| crystal | symmetry | case | functional | remark | formation energy per atom [eV atom⁻¹] |
|---|---|---|---|---|---|
| Cu6TaVTe8 | P-4m2 | - | r2SCAN meta-GGA | - | -0.32 |
| SrCa4O5 | C2/m | - | RPA@r2SCAN | doubtful: it includes the strain energy of another functional's geometry | -3.17 |
| monoclinic Cu$_2$In$_3$Bi$_2$ | C2/m | - | PET-MAD-S 1.6 (machine-learned potential) | - | 0.08 |
| trigonal TiP$_2$O$_6$F$_2$ | P$\bar{3}$ | - | r2SCAN meta-GGA | doubtful: it includes the strain energy of another functional's geometry | -2.84 |
| orthorhombic Mn$_2$Co$_5$Si | Pbam | - | r2SCAN meta-GGA | doubtful: the cells may differ in a second way, such as a distortion that only some of them made, so their differences needn't come from the stated change | -0.18 |
| tetragonal beryllium telluride (BeTe) | P4$_2$/mnm | - | rSCAN | doubtful: it includes the strain energy of another functional's geometry | -0.41 |
| tetragonal ordered CdS$_{0.4}$Se$_{0.6}$ | I4/mmm | - | r2SCAN meta-GGA | - | -0.66 |
| hexagonal TiCu$_3$Al$_2$ | P6$_3$/mmc | - | AM05 | doubtful: it includes the strain energy of another functional's geometry | -0.28 |
| Al4AsSb3 | I-42m | - | PET-OMat-S (machine-learned potential) | - | -0.22 |
| tetragonal YSc$_2$AlC | P4/mmm | - | RPA@r2SCAN | - | -0.62 |
| orthorhombic Hg$_3$TeSe$_2$ | Cmc2$_1$ | - | SCAN | doubtful: it includes the strain energy of another functional's geometry | -0.17 |
| monoclinic In$_2$Ga$_2$S$_3$Te | Pm | - | GGA-PBEsol | - | -0.45 |
| orthorhombic Ru$_3$Pd$_3$Al$_5$Ga | Cmm2 | - | AM05 | doubtful: it includes the strain energy of another functional's geometry | -0.80 |
| orthorhombic YNiIn | Pnma | - | MS0 | doubtful: it includes the strain energy of another functional's geometry | -0.55 |
| SnSeTe | - | sheet | r2SCAN+rVV10 | - | -0.21 |
| tetragonal MgIr$_2$Ga$_2$ | P4/mbm | - | vdW-DF2 | doubtful: it includes the strain energy of another functional's geometry | -0.23 |